DFT results

| Crystal | Space group | Case | Functional | Remark | Result |
|---|---|---|---|---|---|
| HfO2/SiO2 bilayer on (001)-oriented Si0.75Ge0.25 epitaxially strained to the Si lattice | - | added Br atom (bonded to 1 Si at 2.25 Å; 0.5 Å into the amorphous SiO2 from the Si0.75Ge0.25/SiO2 interface at the channel's upper face) at a Si dangling bond (backed by one Ge, one O and one Si) with added Br (charge 0; 0.2 Å into the Si0.75Ge0.25 from the Si0.75Ge0.25/SiO2 interface at the channel's upper face) in a stack | r²SCAN ΔSCF on HSE06 geometries | atoms' shifts narrowly missed their lab check; one small model of the interface; the alloy is an ordered stand-in | bromine 3d5/2 core-electron binding energy (ref. Si0.75Ge0.25 VBM, single-line experimental calibration) 69.08 eV |
| interstitial hydrogen in amorphous indium gallium oxide (In:Ga = 1:2) | - | 180-atom supercell, sample 1 | HISS + transition-state theory with r²SCAN prefactors | a learned potential made the glass; the activation energy is too high, to judge by measurements | common logarithm of the defect's diffusion coefficient in cm² s⁻¹, charge state +1, 100 °C -20.1; common logarithm of the defect's diffusion coefficient in cm² s⁻¹, charge state +1, 200 °C -16.3; common logarithm of the defect's diffusion coefficient in cm² s⁻¹, charge state +1, 300 °C -13.8; common logarithm of the defect's diffusion coefficient in cm² s⁻¹, charge state +1, 400 °C -12.0 |
| tetragonal (P42/nmc) HfO2 with Ti on 12.5% of the cation sites | - | clamped to the polar phase's (111) plane at -2% biaxial strain, in its own lowest orientation, one quasi-random Hf28Ti4O64 cell | PBEsol | not checked against measurements; the tetragonal cell is distorted, and is tetragonal only on average | short lattice constant of the pseudocubic cell 5.025 Å; length of the middle pseudocubic axis 5.033 Å; long-axis lattice parameter of the pseudocubic cell 5.193 Å |
| Ti-substituted Pca2₁ Hf0.5Zr0.5O2, 12.5% of cation sites | - | epitaxial constraint: polar phase (001), biaxial strain 0%, orientation of lowest energy for this phase, 1 SQS, Hf14Zr14Ti4O64 | r2SCAN | not checked against measurements | total energy difference with respect to the Pca2_1 ferroelectric film 0.0 meV per formula unit |
| clean NiAl(110) surface | - | ordered monolayer of the amine C4H11N (R-NH2 → RNH2*, R = butyl) | optB88-vdW on rev-vdW-DF2 geometries | this kind of calculation missed its lab check | packing density with the lower energy per molecule (3.46 vs. 4.33) 3.46 molecules/nm² |
| alpha-Al2O3 | R-3c, no. 167 | Na_{Al}, M_tot = 3 μ_B at q = +1, M_tot = 2 μ_B at q = 0 | r2SCAN | the spin is unsure; such values missed their lab check | effective mode energy in charge state +1, one-dimensional +1/0 configuration coordinate 44 meV; energy released on relaxing charge state 0 from the equilibrium geometry of charge state +1 to its own 0.60 eV; Huang–Rhys factor in charge state 0, starting from the geometry of charge state +1 7.9; effective mode energy in charge state 0, one-dimensional +1/0 configuration coordinate 48 meV; luminescence band width at 0 K for capture of an electron by the defect with charge +1 0.52 eV |
| amorphous In-Ga-Zn oxide (In:Ga:Zn = 2:3:1) | - | Ga atom (neighbours O at 1.87, 1.88 and 1.93 Å; H at 1.53 Å; nearest metal Ga at 3.02 Å; 1.53 Å from the defect) at an O vacancy with one H 3.0 Å away (charge -1; as H on metal; the missing O was bonded to 2 Ga and 1 Zn; the metals nearest to the vacant site are Zn at 1.8 Å, In at 2.0 Å, In at 2.5 Å, Ga at 3.3 Å and Ga at 3.5 Å) | r²SCAN ΔSCF | not checked against measurements; a learned potential made the glass; metals trap two of the electrons, and in HSE06 such forms are almost never as stable as charge +1; includes a lasting rearrangement of the glass; without the cell's charged background, about 0.2 eV higher per unit of positive charge | core-electron binding energy shift ΔCEBE of Ga 2p from the Ga mean in the defect-free film 0.13 eV |
| clean (110) surface of molybdenum | - | band of the rock of CH3 bonded to three Mo (the higher in wavenumber of 2 such; one mode per cell) at the reacting site after the step InMe3 → InMe2* + Me*, simulation cell of 1.1 nm² | r²SCAN+rVV10 | such values missed their lab check in r2SCAN+rVV10; the product may have lower forms | harmonic normal-mode frequency 577 1/cm; harmonic band position after H → D exchange 435 1/cm |
| amorphous SiO2 terminated by -OSi(CH₃)₃ at 2.1 nm⁻² and -OH at 2.1 nm⁻² | - | etch step (*O)3Si(OSi(CH3)3) + H2O(g) → (*O)3Si(OH) + Si(CH3)3(OH)(g) (H2O replacing OSi(CH3)3), initial d(Si-O) = 1.59, 1.61, 1.65, 1.65 Å at the reacting Si, 1.59 Å bond broken, cell area 1.45 nm² | r²SCAN+rVV10 | one patch of a glass that a learned potential made; one site of one small amorphous model | Si-O distance at the transition state (a bond that the reaction forms) 1.81 Å; O-H distance at the transition state (a bond that the reaction forms) 1.27 Å; scissile O–H bond length in the transition structure 1.16 Å; scissile Si–O bond length in the transition structure 1.83 Å; lower limit on the imaginary-mode frequency ν_i at the saddle point 868 1/cm |
| a-InGaZnO (In:Ga:Zn = 1:4:1) | - | Ga atom (neighbours O at 1.84, 1.85 and 1.85 Å; nearest metal Ga at 3.06 Å; 1.69 Å from the defect) with the most spin in its sphere at an O vacancy with one H 4.3 Å away (charge 0; as H on metal; the missing O was bonded to 3 Ga; the metals nearest to the vacant site are Ga at 1.7 Å, Zn at 2.0 Å, In at 2.1 Å, Ga at 3.1 Å and Zn at 3.4 Å) | HSE06 on r²SCAN geometries | not checked against measurements; a learned potential made the glass; this method's Ga and In couplings were 30 to 70% too small in two measured radicals; the isotropic part lacks core polarization; this form is never the stable one in HSE06 | A_iso(⁶⁹Ga) 1777 MHz; smallest-magnitude ⁶⁹Ga A-tensor principal value 1705 MHz; ⁶⁹Ga hyperfine principal value (intermediate in magnitude) 1708 MHz; principal ⁶⁹Ga HFCC (largest in magnitude) 1919 MHz |
| In-Zn-O in the amorphous phase (In:Zn at. ratio 1:5) | - | Zn atom (bonded to 4 O; 3.25 Å from the defect) at interstitial H (charge -1; as H on metal; nearest metals Zn at 1.6 Å, Zn at 1.7 Å, Zn at 2.9 Å, Zn at 3.2 Å and Zn at 3.2 Å) | r2SCAN | not checked against measurements; a learned potential made the glass; usually not the lowest form at this charge; includes a lasting rearrangement of the glass; without the cell's charged background, about 0.2 eV higher per unit of positive charge; with the core hole its sign may differ | Zn 1s XPS binding energy shift (initial-state approximation) referenced to the mean of all Zn sites in the defect-free film -0.32 eV; initial-state ΔBE(Zn 1s) vs. the same atom without the defect -0.20 eV |
| amorphous In-Ga-Zn oxide (In:Ga:Zn = 2:1:3) | - | O atom (bonded to 2 In and 2 Zn; 3.10 Å from the defect) at interstitial H (charge -1; as a hydroxyl; nearest metals Zn at 2.5 Å, Ga at 2.7 Å, Zn at 2.7 Å, In at 2.9 Å and In at 2.9 Å) | r2SCAN | such values missed their lab check; a learned potential made the glass; it may ionize in a larger cell; metals trap two of the electrons, and in HSE06 such forms are almost never as stable as charge +1; includes a lasting rearrangement of the glass | ¹⁷O quadrupolar coupling constant C_Q -2.46 MHz; EFG tensor asymmetry 0.49 |
| (111) face of bare platinum | - | ordered monolayer of the phosphonic acid C11H23O3P (R-PO(OH)2 → RPO3H* + ½ H2, R = undec-10-enyl), Γ = 3.75 molecules nm⁻², 1/cell | BEEF-vdW on rev-vdW-DF2 geometries | this kind of calculation missed its lab check; such changes were mostly too negative | work function change upon coating -1.43 eV |
| gaseous WCl5(NiPr2)⁻ | - | doublet, anion of: pentachloro(diisopropylamido)tungsten | ωB97X-D3(BJ) | - | maximum Hirshfeld atomic spin population for Cl 0.06; Hirshfeld spin population on the N(iPr)2 ligand -0.01 |
| wurtzite CdS | P63mc, no. 186 | Pt_{i} | DD-RSH-CAM | a lower state may be missing; a charge may not be stable; this method missed its lab check on levels | luminescence band width at room temperature for capture of an electron by the defect with charge +1 0.37 eV |
| wurtzite ZnO | P63mc, no. 186 | Cu_{Zn}–Si_{Zn}, charge +1, C1 symmetry, local vibrational mode: the 2nd highest of 6 | r2SCAN | - | proportion of the vibrational mode's kinetic energy localised on the silicon of the defect 0.44; highest single-atom kinetic energy fraction of the mode among 3 O neighbors at 1.67 Å from the defect Si atom 0.35; kinetic energy distribution (KED) fraction for the 2nd most contributing of 3 O atoms located 1.67 Å from the defect Si 0.15; mode kinetic energy fraction on O at 1.67 Å from the defect Si atom (3rd highest value among 3 such neighbors) 0.03; angle between the c axis and the displacement of the defect Si atom 71 degrees |